Calculations on hexagonal ZrNi3 (10-11) grown on tetragonal Sr2TiO4 (110) with r2SCAN+rVV10 (remark: this method failed a lab check: work of separation) yield an interfacial work of separation of 1.91 J m-2.
With r2SCAN+rVV10, we obtain for tetragonal W2B (101) grown on cubic ZnS (110) a minimum atom–atom distance between film and substrate of 2.10 Å and an interface dipole barrier of -0.10 eV.
Calculations on orthorhombic SnWO4 (010) grown on rhombohedral MgTiO3 (01-12) with r2SCAN+rVV10 yield an interfacial work of separation of 0.70 J m-2, a minimum atom–atom distance between film and substrate of 2.20 Å and an interface dipole barrier of 0.52 eV.
Calculations on the La5Si3–BAs (001) interface with DFT-r2SCAN yield an interface energy of -0.91 J m-2.
Calculations on Mn3Mg on an amorphous SiO2 substrate with DFT-r2SCAN (remark: a learned potential made the glass) yield an effective metal work function of 3.469 eV, a vacuum WF of the gate electrode with the dielectric removed of 3.300 eV and an unrelaxed W_sep of 1.158 J m-2.
With r2SCAN+rVV10 with HSE06 band edges, we obtain for the cubic TiW (100) [bcc (100)]/tetragonal SnO2 (100) interface (remark: this method failed a lab check: a barrier's change between two metals on one substrate) a ΦBn of -0.72 eV and a ΦBp of 3.57 eV.
With r2SCAN+rVV10, we obtain for a film of Ru (0001) on MgO (110) a metal–substrate distance of 2.16 Å.
With r2SCAN+rVV10 with HSE06 band edges, we obtain for Pd(111) on CaF2(111) (fluorite structure) a ΦBn of 4.48 eV.
With r2SCAN+rVV10, we obtain for AgGaTe2 in I-42d a theoretical energy gap including spin-orbit interaction of 0.59 eV. Experimentally, it has a band gap of 1.35 eV (chalcopyrite).
With r2SCAN+rVV10, we obtain for Pm-3m LaMg(110) on R-3m BaGeF6(11-20) (remark: this method failed a lab check: work of separation) an interfacial work of separation of 0.45 J m-2.
With r2SCAN+rVV10 with HSE06 band edges, we obtain for cubic InAs (110) on a tetragonal BaHBr (001) substrate a ΔEv (InAs relative to BaHBr) of 1.16 eV and a ΔEc (InAs relative to BaHBr) of -2.63 eV.
Calculations on orthorhombic LaInO3 (110) grown on monoclinic AlGa3N4 (010) [wurtzite (11-20)] with r2SCAN+rVV10 yield an interfacial work of separation of 2.15 J m-2, a minimum atom–atom distance between film and substrate of 1.76 Å and an interface dipole barrier of -1.59 eV.
Calculations on P6/mmm HfB2(10-11) on R3m BaTiO3(11-20) with r2SCAN+rVV10 yield a minimum atom–atom distance between film and substrate of 1.49 Å and an interface dipole barrier of 0.83 eV.
Calculations on a film of Rh (111) on corundum-structured In2O3 (01−12) with r2SCAN+rVV10 yield a metal–substrate distance of 1.89 Å.
With r2SCAN+rVV10, we obtain for P6222 TaGe2(0001) on Fm-3m CdF2(111) (remark: this method failed a lab check: work of separation) an interfacial work of separation of 1.14 J m-2.
Calculations on hexagonal CdSe (11-20) on a rhombohedral BaSiF6 (10-10) substrate with r2SCAN+rVV10 with HSE06 band edges yield a ΔEv (CdSe relative to BaSiF6) of 4.83 eV and a ΔEc (CdSe relative to BaSiF6) of -4.03 eV.
Calculations on VIr3 on H-terminated diamond(111) with r2SCAN with HSE06 band edges (remark: this method failed its lab check) yield a ΦBn of 4.55 eV and a ΦBp of 0.74 eV.
Calculations on largely disordered AuTl on amorphous HfO2 with 7 O/nm² between them with DFT-r2SCAN (remark: a learned potential made the glass; this method failed its lab check) yield an effective metal work function of 5.881 eV.
With a dielectric-dependent hybrid + spin-orbit coupling, we obtain for β-Al1.5In0.25Ga0.25O3/β-Al0.75In0.25GaO3 on β-Al0.75In0.25GaO3(010) (remark: this method failed a lab check: barrier for holes) a ΔEv (β-Al1.5In0.25Ga0.25O3 relative to β-Al0.75In0.25GaO3) of -0.180 eV.
Calculations on hexagonal CuS (0001) grown on tetragonal MoSi2 (001) with r2SCAN+rVV10 yield an interfacial work of separation of 1.84 J m-2, a minimum atom–atom distance between film and substrate of 2.25 Å and a Φ(CuS) − Φ(MoSi2) of 1.03 eV.
With r2SCAN+rVV10, we obtain for Pbcn W2C(010) on P42/mnm TaO2(100) an interfacial work of separation of 3.02 J m-2, a minimum atom–atom distance between film and substrate of 1.96 Å and a Φ(W2C) − Φ(TaO2) of 0.33 eV.
Calculations on a film of Re (0001) on Sc2O3 (110) with r2SCAN+rVV10 yield a metal–substrate distance of 1.89 Å.
With HSE06 + spin-orbit coupling, we obtain for a GaAs/AlxGa1−xAs (x = 0.9375) heterostructure on a (001) Al0.9375Ga0.0625As substrate a ΔEc (Al0.9375Ga0.0625As relative to GaAs) of 0.155 eV, a ΔEv (GaAs relative to Al0.9375Ga0.0625As) of 0.564 eV, a theoretical band gap of GaAs of 1.271 eV and a theoretical band gap of Al0.9375Ga0.0625As of 1.990 eV.
With DFT-HSE06, we obtain for Cd replacing Al or Ga at the interface of Al0.25Ga0.75As grown on GaAs(001) (1.56×10¹⁴/cm²) a dopant energy on the Ga sublattice deep inside GaAs, relative to the primary interface site of -0.01 eV, an energy change on moving the impurity from the main interface site to the Ga site in the first atomic layer of GaAs of 0.00 eV, an energy at the Ga site in the second atomic layer of Al0.25Ga0.75As relative to the main interface site of 0.00 eV and a dopant energy on the Ga sublattice deep inside Al0.25Ga0.75As, relative to the primary interface site of 0.02 eV.
With r2SCAN+rVV10 with HSE06 band edges, we obtain for P-31m Ta2N(10-10) on R-3m NaN3(01-12) (remark: this method failed a lab check: a barrier's change between two metals on one substrate) a ΦBn of 1.85 eV and a ΦBp of 3.39 eV.
Calculations on cubic SiGe (110) grown on tetragonal CuInSe2 (110) with r2SCAN+rVV10 yield an interfacial work of separation of 1.66 J m-2, a d_min across the interface of 2.35 Å and an interface dipole potential step of 0.22 eV.
With r2SCAN+rVV10, we obtain for cubic Nb3Sn (110) grown on cubic GaP (110) (remark: this method failed a lab check: work of separation) an interfacial work of separation of 3.85 J m-2.
With DFT-r2SCAN, we obtain for La on AlP(001) an interface energy of -2.24 J m-2.
Calculations on the Pt2Si–Si (001) interface, with La segregation with r2SCAN with HSE06 band edges (remark: this method failed its lab check) yield a ΦBn of 0.42 eV and a ΦBp of 0.70 eV.
Calculations on cubic LaSn3 (110) grown on tetragonal Pb2ZrTiO6 (100) [perovskite (110)] with r2SCAN+rVV10 yield a minimum atom–atom distance between film and substrate of 2.21 Å.
With r2SCAN with HSE06 band edges, we obtain for Mo2B on CdTe(001) (remark: this method failed its lab check) a ΦBn of 0.12 eV and a ΦBp of 1.13 eV.
With r2SCAN with HSE06 band edges, we obtain for the La–InGaP2 (001) interface (remark: this method failed a lab check: a barrier's change between two contacts on one III–V crystal; this method failed a lab check: a barrier's change between two nitrides or other such compounds on Si or Ge) a ΦBn of 0.16 eV and a ΦBp of 1.57 eV.